First-principles data

compound	space group	system	method	result
(001)-oriented Au₃InSbBi surface	P2₁/m	8.8 Å film	HSE06	density of states within about 0.2 eV of the Fermi energy 0.344 states/eV per atom
Ti6CuTe2	-	(10-10) film, about 12 Å thick (on the ordered crystal's own axes), with Hf for the outermost Ti	mBEEF	density of states within about 0.2 eV of the Fermi energy 0.752 states/eV per atom; spin polarization around the Fermi energy 16.29 %; largest local magnetic moment (spin contribution) 0.821 Bohr magnetons
(100)-oriented Ag₈As surface	I4/mmm	13.0 Å film	r2SCAN+SOC	density of states within about 0.2 eV of the Fermi energy 0.340 states/eV per atom
(10-10)-oriented dihafnium nitride surface	P-3m1	16.7 Å film	rev-vdW-DF2	density of states within about 0.2 eV of the Fermi energy 0.922 states/eV per atom
(10-10)-oriented Zr₃Pt₂AuAl₃ surface	P-62m	17.7 Å film	rVV10	density of states within about 0.2 eV of the Fermi energy 0.601 states/eV per atom
(100)-oriented Sr₂InSn surface	P2₁/m	12.5 Å film	HSE06	density of states within about 0.2 eV of the Fermi energy 0.505 states/eV per atom
(110)-oriented Ta₅W surface	P4/mmm	6.9 Å film	r²SCAN	density of states within about 0.2 eV of the Fermi energy 1.121 states/eV per atom
(11-20)-oriented Co₂BiO₆ surface	P-31m	7.3 Å film	LDA	density of states within about 0.2 eV of the Fermi energy 0.610 states/eV per atom; spin polarization around the Fermi energy 4.64 %; largest local magnetic moment (spin contribution) 1.744 Bohr magnetons
(010)-oriented La₃RuSn surface	P2₁/m	10.9 Å film	r²SCAN	density of states within about 0.2 eV of the Fermi energy 0.745 states/eV per atom
(110)-oriented YScZnIn surface	F-43m	7.5 Å film	r²SCAN	density of states within about 0.2 eV of the Fermi energy 0.942 states/eV per atom
(010)-oriented NbCuSn surface	Pnma	7.8 Å film	HSE06	density of states within about 0.2 eV of the Fermi energy 0.372 states/eV per atom
SnSiTe₃	P-31m	-	HSE06	density of states within about 0.2 eV of the Fermi energy 0.327 states/eV per atom
TaNi₂S₃	P2₁/m	sheet, 1 layer	HSE06+D3(BJ)	density of states within about 0.2 eV of the Fermi energy 0.227 states/eV per atom
Rh₃Ni	Pm-3m	-	GGA-PBEsol	density of states within about 0.2 eV of the Fermi energy 1.436 states/eV per atom; spin polarization around the Fermi energy -2.27 %; arithmetic mean of the Voigt and Reuss shear moduli 142.4 GPa; Hill Young's modulus EH 363.3 GPa; second-order elastic constant C11 405.7 GPa; second-order elastic constant C12 201.8 GPa
(100)-oriented Ba₂ScO₄ surface	I4/mmm	4.1 Å film	r²SCAN	density of states within about 0.2 eV of the Fermi energy 1.040 states/eV per atom
(101)-oriented Hf₂Ti₄In₂C surface	I4/mmm	14.7 Å film	vdW-DF3-opt2	density of states within about 0.2 eV of the Fermi energy 1.156 states/eV per atom